Calculated properties

According to r²SCAN+U, ZnNiF6 (space group R-3) has a bulk modulus K of 48 GPa.

At the r²SCAN+rVV10 level, Cs2Pb2ICl5 (space group Amm2) shows an average Bader charge of Cs of 0.88 e, an average Bader charge of Pb of 1.28 e, an average Bader charge of I of -0.63 e and an average Bader charge of Cl of -0.74 e.

At the r²SCAN+U+rVV10 shifted to the HSE06 gap level, KMnCl4 (space group C2/c) shows an index of refraction at 589 nm for light polarized 37° from the c-axis of 1.69, a n (λ = 589 nm, E at 38° to a) of 2.00 and an index of refraction along b at a wavelength of 589 nm of 2.03.

According to r2SCAN meta-GGA, Tm2Fe3Si5 (space group P4/mnc) has an enthalpy of formation of -0.57 eV atom⁻¹.

According to r2SCAN meta-GGA, Rb2TlGaF6 (space group Fm-3m) has a m*_DOS (electrons) of 2.1 m₀, an effective density of states in the conduction band at 300 K of 7.7e+19 cm⁻³, an energy separation to the next conduction band of 1.29 eV, a hole effective mass of 1.5 m₀, a hole DOS mass mdh of 4.5 m₀ and an effective valence band density of states (300 K) of 2.4e+20 cm⁻³.

At the r2SCAN meta-GGA level, K3Yb(PO4)2 (space group C2/m) shows an effective valence band density of states (300 K) of 1.6e+20 cm⁻³, an energy separation to the next valence band of the same spin of 0.07 eV and an energy spacing ΔE between the α- and β-spin valence-band tops of 0.23 eV.

According to r2SCAN meta-GGA, La2Co2Sn2C (space group C2/m) (remark: metallic, and in good metals electrons carry most of the heat) has a ratio of bulk to shear moduli (K/G) of 2.22, a P-wave velocity VP of 4.33 km s⁻¹, a transverse speed of sound of 2.30 km s⁻¹, a mean sound speed of 2.57 km s⁻¹, a characteristic Debye temperature Θ of 278 K and an amorphous limit of the lattice thermal conductivity of 0.66 W/(m·K).

At the r2SCAN meta-GGA level, Co3Ir5 (space group C2/c) shows a C11 of 475 GPa, a C12 of 195 GPa, a C13 of 208 GPa, a C22 of 483 GPa, a C23 of 213 GPa and a C33 of 467 GPa.

According to r2SCAN meta-GGA, CaCu5-type YFe5 (space group P6/mmm) has an interband imaginary permittivity ε″ at 0.5 eV of 48, an interband imaginary permittivity ε″ at 0.75 eV of 43, an interband imaginary permittivity ε″ at 1 eV of 32, an interband imaginary permittivity ε″ at 1.25 eV of 30, an interband imaginary permittivity ε″ at 1.5 eV of 22 and an interband imaginary permittivity ε″ at 2 eV of 19.

According to r2SCAN meta-GGA, YbPd2SiP (space group I4mm) has a spectral reflectance R(λ) at 450 nm of 38 %, a spectral reflectance R(λ) at 550 nm of 45 %, a spectral reflectance R(λ) at 633 nm of 51 % and a spectral reflectance R(λ) at 650 nm of 51 %.

According to r2SCAN meta-GGA, Ba2BiAlO6 (space group R-3m) has an average electron effective mass of 0.35 m₀.

According to r2SCAN meta-GGA, Ba5Eu8Zn4O21 (space group I4/m) has a depth of the other spin channel's band edge below the valence band maximum of 0.54 eV and an E_CBM(opposite spin) − E_CBM of 3.29 eV.

According to r2SCAN meta-GGA, La2Al2Sn (space group Cmcm) has a mean Bader atomic volume of lanthanum of 26.3 Å^3, a mean Bader atomic volume of aluminum of 24.0 Å^3 and a mean Bader atomic volume of tin of 40.1 Å^3.

At the r²SCAN+U shifted to the HSE06 gap level, Cu2MnO5 (space group P-1) shows a long-wavelength limit of the optical refractive index n∞ of 3.33, an ε∞ of 11.1, a refractive index n (λ = 589 nm) of 2.65, a zero-frequency electronic birefringence Δn(0) of 0.635, a refractive-index anisotropy at 589 nm of 1.550 and a direct-transition absorption onset at α = 1 × 10⁴ cm⁻¹ of 1.35 eV.

At the r²SCAN+rVV10 level, Ba6P2I3Br (space group C2/m) shows an electric field gradient Vzz at P of 0.54 ×10²¹ V/m², a ηQ(P) of 0.04, an electric field gradient Vzz at Br of 0.85 ×10²¹ V/m², a ηQ(Br) of 0.10, a magnitude of the Br quadrupole coupling constant of 6.35 MHz and a highest nuclear quadrupole resonance frequency of bromine of 3.18 MHz.

According to r²SCAN+U, K3Ag2CoF9 (space group P-1) has a nearest-neighbour Co–F distance of 1.88 Å, a nearest-neighbour Ag–F distance of 2.15 Å and a nearest-neighbour K–F distance of 2.68 Å.

According to r2SCAN meta-GGA, Nb12PtSn3 (space group Pmmm) has a bulk modulus K of 180 GPa.

At the r²SCAN shifted to the HSE06 gap level, La2YNpO8 (space group P2/m) shows an index of refraction at 589 nm for light polarized 28° from the c-axis of 2.52, an index of refraction along b at a wavelength of 589 nm of 2.68 and a n (λ = 589 nm, E at 33° to a) of 2.70.

According to r2SCAN meta-GGA, Heusler TmAu2In (space group Fm-3m) has an unscreened intraband plasma energy of 6.70 eV, a lowest bulk plasmon energy of 12.50 eV, a LSPR quality factor −ε′/ε″ (λ = 633 nm) of 1.8, a solar absorptance of an opaque sample of 26 %, a luminous transmittance T_lum for a 10 nm thin film of 36 % and a ⟨ε2^inter⟩ (800–2500 nm) of 39.

According to r²SCAN shifted to the HSE06 gap, Cs2Pd(NO2)2Cl2 (space group P-1) has a long-wavelength limit of the optical refractive index n∞ of 1.70, an ε∞ of 2.88, a refractive index n (λ = 589 nm) of 1.74, a zero-frequency electronic birefringence Δn(0) of 0.175, a refractive-index anisotropy at 589 nm of 0.224 and an Abbe number (νd) of 20.

At the r2SCAN meta-GGA level, Ba2Pd6PtSb (space group C2/m) shows a spectral reflectance R(λ) at 450 nm of 52 %, a spectral reflectance R(λ) at 550 nm of 52 %, a spectral reflectance R(λ) at 633 nm of 53 % and a spectral reflectance R(λ) at 650 nm of 53 %.

At the r²SCAN+rVV10 level, GdBiI6 (space group C2) shows a hole DOS mass mdh of 3.1 m₀, an effective valence band density of states (300 K) of 1.4e+20 cm⁻³, an energy separation to the next valence band of the same spin of 0.02 eV and an energy spacing ΔE between the α- and β-spin valence-band tops of 0.04 eV.

According to r2SCAN meta-GGA, Hf2TiIn (space group P4/mmm) has an unscreened intraband plasma energy of 2.39 eV, a minimum unscreened plasma energy over polarizations of 1.99 eV, a lowest bulk plasmon energy of 15.58 eV, a solar absorptance of an opaque sample of 47 %, a luminous transmittance T_lum for a 10 nm thin film of 27 % and a hyperbolic bandwidth of 0.00 eV.

According to r²SCAN+U, Ra2UO4 (space group Pbam) has a U 6d electron count per atom (filled states) of 1.5, an occupied U 6d band center relative to the valence band maximum of -4.52 eV, a U 5f electron count per atom (filled states) of 2.8, an occupied U 5f band center relative to the valence band maximum of -1.27 eV, an O 2p electron count per atom (filled states) of 5.0 and an occupied O 2p band center relative to the valence band maximum of -3.86 eV.